Relaxed structures from a DFT study of F on O's site next to Nb on Hf's site in HfO2 (P21/c); on the O site with 3 Hf at a mean 2.08 Å

They can include metastable forms, forms that only their symmetry keeps from distorting, and reference structures, such as a clean host or a free molecule. Many lattices were held, and may come from another functional. Learned potentials proposed many of the starting structures, and made any amorphous part.

A supercell with the defect (1 F, 47 Hf, 1 Nb and 95 O atoms, net moment 2 μB), relaxed in HSE06:
144
Lattice="-4.2489 10.3633 -5.2169 4.2489 10.3633 5.2169 11.0918 -5.1816 -5.2374" pbc="T T T"
Nb 7.651 5.332 -8.861
O 6.074 6.534 -7.891
O 6.615 3.809 -7.71
O 6.669 9.031 -7.736
O 8.489 6.098 -7.069
O 8.493 11.242 -7.058
O 8.48 0.873 -7.044
O 3.338 6.04 -7.02
Hf 5.073 4.972 -6.75
Hf 5.092 10.139 -6.761
Hf 7.296 2.368 -6.31
Hf 2.189 7.561 -6.31
Hf 7.295 7.551 -6.316
O 9.036 -1.721 -6.032
O 3.897 3.462 -6.01
O 9.005 3.477 -6.026
O -1.202 8.643 -6.028
O 3.911 8.641 -6.03
O 9.014 8.657 -6.023
O 10.852 1.248 -5.35
O 10.853 6.432 -5.355
O 10.908 -3.905 -5.346
O 5.737 1.254 -5.34
O 0.63 6.44 -5.339
O 5.734 6.434 -5.315
O 0.618 11.639 -5.336
O 5.737 11.62 -5.347
O 10.846 11.599 -5.35
O 6.213 3.923 -5.105
O 1.102 9.12 -5.113
O 6.217 9.108 -5.12
O 8.053 1.712 -4.43
O 2.933 6.91 -4.419
O 8.053 6.887 -4.436
F -2.102 12.088 -4.423
O 2.925 12.09 -4.425
O 8.055 12.071 -4.444
Hf 9.763 7.982 -4.154
Hf 9.766 13.185 -4.152
Hf 9.785 -2.399 -4.14
Hf 4.647 2.806 -4.14
Hf 9.763 2.81 -4.149
Hf -0.478 8.001 -4.138
Hf 4.655 7.988 -4.144
Hf -0.347 13.234 -4.125
Hf 4.651 13.17 -4.145
Hf 6.883 0.208 -3.706
Hf 11.994 0.212 -3.714
Hf 1.758 5.413 -3.707
Hf 6.869 5.396 -3.698
Hf 11.99 5.39 -3.708
Hf 1.761 10.575 -3.697
Hf 6.878 10.582 -3.708
Hf 11.98 10.578 -3.717
Hf 6.872 15.76 -3.701
O 8.601 -0.881 -3.425
O 3.465 4.306 -3.404
O 8.584 4.303 -3.415
O -1.641 9.476 -3.401
O 3.477 9.496 -3.421
O 8.586 9.481 -3.418
O 3.484 14.683 -3.424
O 8.563 14.658 -3.404
O 5.315 1.332 -2.731
O 10.428 1.33 -2.742
O 0.192 6.521 -2.726
O 5.301 6.515 -2.721
O 10.427 6.509 -2.739
O 0.194 11.723 -2.735
O 5.307 11.695 -2.736
O 10.42 11.685 -2.741
O 5.301 16.886 -2.736
O 5.786 -1.331 -2.506
O 0.67 3.849 -2.508
O 5.776 3.847 -2.495
O 10.896 3.846 -2.513
O 0.673 9.041 -2.496
O 5.784 9.027 -2.509
O 10.902 9.022 -2.514
O 0.693 14.226 -2.504
O 5.779 14.206 -2.504
O 2.496 0.89 -1.791
O 7.624 0.866 -1.82
O 2.496 6.054 -1.815
O 7.617 6.057 -1.815
O 12.746 6.061 -1.83
O 2.5 11.233 -1.815
O 7.618 11.238 -1.823
O 2.51 16.421 -1.815
Hf 4.213 -0.21 -1.53
Hf -0.908 4.972 -1.525
Hf 4.208 4.972 -1.534
Hf 9.335 4.968 -1.537
Hf -0.916 10.148 -1.543
Hf 4.22 10.149 -1.537
Hf 9.336 10.147 -1.545
Hf -0.898 15.326 -1.518
Hf 4.224 15.334 -1.534
Hf 1.297 2.41 -1.152
Hf 6.456 2.367 -1.105
Hf 11.555 2.373 -1.099
Hf 1.322 7.562 -1.086
Hf 6.443 7.563 -1.095
Hf 11.566 7.553 -1.099
Hf 1.327 12.731 -1.081
Hf 6.443 12.739 -1.092
Hf 1.316 17.93 -1.079
O 3.041 3.455 -0.773
O 8.159 3.46 -0.815
O 13.242 3.489 -0.809
O 3.042 8.647 -0.805
O 8.159 8.651 -0.81
O 3.041 13.827 -0.812
O 4.88 6.442 -0.117
O 9.991 6.444 -0.129
O 4.873 11.62 -0.124
O 0.272 3.907 0.11
O 5.374 3.944 0.113
O 10.46 3.927 0.101
O 0.237 9.098 0.114
O 5.355 9.112 0.102
O 10.476 9.108 0.097
O 0.244 14.277 0.109
O 5.348 14.293 0.107
O 0.223 19.41 0.064
O 2.079 6.89 0.79
O 7.189 6.923 0.793
O 12.307 6.889 0.782
O 2.073 12.073 0.791
O 7.177 12.083 0.8
O 2.068 17.254 0.793
Hf 3.787 7.991 1.077
Hf 8.911 7.999 1.072
Hf 3.778 13.174 1.062
Hf 6.035 5.433 1.53
Hf 6.008 10.576 1.518
O 2.614 4.27 1.811
O 2.614 9.485 1.819
O 7.728 9.505 1.803
O 2.612 14.672 1.807
O 4.443 6.524 2.494
O 4.444 11.712 2.486
O 4.929 9.04 2.705
Hf 3.369 10.141 3.708
